First-principles data

FrBe2BO3F2 (R32) | PBEsol | direction-averaged hole mass mh (harmonic mean): 2.385 m₀ | G_VRH: 35.05 GPa | isotropic Young's modulus in the Voigt–Reuss–Hill (VRH) scheme: 87.40 GPa | single-crystal elastic constant C11: 191.1 GPa | single-crystal elastic constant C12: 56.39 GPa
ScInY2N4 (C2/m) | TPSS | direction-averaged hole mass mh (harmonic mean): 0.675 m₀
Cs3Au2Br (Immm) | vdW-DF3-opt2 | direction-averaged hole mass mh (harmonic mean): 0.882 m₀
ordered In₀.₂₅Al₀.₇₅P₀.₇₅Sb₀.₂₅ (Pmm2) | LDA | direction-averaged hole mass mh (harmonic mean): 0.252 m₀
NaMgSb (F4̄3m) | r2SCAN | direction-averaged hole mass mh (harmonic mean): 0.288 m₀
YScCu₂O₄ (P3̄m1) | EV93 (remark: doubtful) | direction-averaged hole mass mh (harmonic mean): 5.576 m₀
Ba₂AuN (R3m) | WC | direction-averaged hole mass mh (harmonic mean): 1.081 m₀
Cs2N3Br (P4/mbm) | mBEEF (remark: doubtful) | direction-averaged hole mass mh (harmonic mean): 3.684 m₀
Na₃LaAc₂Te₆ (C2/m) | r2SCAN | direction-averaged hole mass mh (harmonic mean): 0.956 m₀ | largest normal-mode wavenumber at the simulation cell's Brillouin-zone center: 145.8 1/cm | ΔH_mix relative to NaAcTe₂ (R3̄m) and NaLaTe₂ (R3̄m): 1.764 meV/atom
ScInAl2N4 (R-3m) | SCAN | direction-averaged hole mass mh (harmonic mean): 0.691 m₀
RbCsAg3AuSb2 (Cm) | optB86b-vdW | direction-averaged hole mass mh (harmonic mean): 0.310 m₀
ordered Sn₀.₁₂₅Si₀.₈₇₅C (R3m) | mTASK | direction-averaged hole mass mh (harmonic mean): 0.548 m₀
ordered Co₂AsPSe₀.₅S₁.₅ (P1) | TASK (remark: doubtful) | direction-averaged hole mass mh (harmonic mean): 0.477 m₀
Zn7Se6Te (R3m) | LDA (remark: doubtful: the gap is so narrow that the bands may be inverted) | direction-averaged hole mass mh (harmonic mean): 0.226 m₀
CsLi₂TeBr (I4mm) | LDA | direction-averaged hole mass mh (harmonic mean): 0.972 m₀
BaSr₂W₂O₉ (R3m) | r2SCAN+D3(BJ) (remark: doubtful) | direction-averaged hole mass mh (harmonic mean): 1.579 m₀
H₅NBr₂ (Imm2) | r2SCAN+D3(BJ) (remark: doubtful) | direction-averaged hole mass mh (harmonic mean): 1.145 m₀
AuBS2 (I-42d) | rev-vdW-DF2 | direction-averaged hole mass mh (harmonic mean): 0.646 m₀
Cd4ZnTe5 (Imm2) | r2SCAN | direction-averaged hole mass mh (harmonic mean): 0.241 m₀
Ba₂CaSrTaNbO₉ (P3m1) | PBEsol (remark: doubtful) | direction-averaged hole mass mh (harmonic mean): 1.983 m₀
In2Ga4TeS3Se2 (Cm) | rev-vdW-DF2 | direction-averaged hole mass mh (harmonic mean): 0.637 m₀
InSbS3 (Pmn21) | r2SCAN+D3(BJ) (remark: doubtful) | direction-averaged hole mass mh (harmonic mean): 1.479 m₀
Mg3Zn3S2Se2Te2 (C2) | optB88-vdW (remark: doubtful) | direction-averaged hole mass mh (harmonic mean): 0.375 m₀
Mg₆ZnO₇ (I4/mmm) | r2SCAN | direction-averaged hole mass mh (harmonic mean): 0.840 m₀
ordered Cd₀.₆Zn₀.₄S₀.₂Te₀.₈ (Imm2) | PBEsol | direction-averaged hole mass mh (harmonic mean): 0.184 m₀ | G_VRH: 17.85 GPa | isotropic Young's modulus in the Voigt–Reuss–Hill (VRH) scheme: 47.65 GPa | polycrystalline Poisson's ratio ν (Hill average): 0.335 | longitudinal wave velocity of the polycrystalline aggregate: 3.561 km/s
Cs₂Ga₂Bi₂O (C2/m) | r2SCAN+rVV10 | direction-averaged hole mass mh (harmonic mean): 0.816 m₀
ZnAlBSe₄ (I4̄) | PBEsol | direction-averaged hole mass mh (harmonic mean): 0.891 m₀ | G_VRH: 27.90 GPa | isotropic Young's modulus in the Voigt–Reuss–Hill (VRH) scheme: 71.39 GPa | single-crystal elastic constant C11: 82.39 GPa | single-crystal elastic constant C12: 27.38 GPa
CuZnHgBSe₄ (I4̄) | r2SCAN | direction-averaged hole mass mh (harmonic mean): 0.308 m₀
Cs₂RbTlF₄ (P2/m) | PBEsol (remark: doubtful) | direction-averaged hole mass mh (harmonic mean): 1.479 m₀
ordered Ba₀.₅Sr₁.₅MgP₂ (Cm) | r2SCAN | direction-averaged hole mass mh (harmonic mean): 0.607 m₀ | largest normal-mode wavenumber at the simulation cell's Brillouin-zone center: 316.6 1/cm | ΔH_mix relative to Ba₂MgP₂ (Cmc21) and Sr₂MgP₂ (Cmc21): 18.11 meV/atom
CsYSe₂ (R3̄m) | PBEsol | direction-averaged hole mass mh (harmonic mean): 0.424 m₀ | G_VRH: 23.21 GPa | isotropic Young's modulus in the Voigt–Reuss–Hill (VRH) scheme: 58.03 GPa | single-crystal elastic constant C11: 69.17 GPa | single-crystal elastic constant C12: 19.54 GPa
AlAsO₄ (Cmmm) | PBEsol | direction-averaged hole mass mh (harmonic mean): 1.243 m₀ | G_VRH: 145.4 GPa | isotropic Young's modulus in the Voigt–Reuss–Hill (VRH) scheme: 357.7 GPa | polycrystalline Poisson's ratio ν (Hill average): 0.230 | longitudinal wave velocity of the polycrystalline aggregate: 9.034 km/s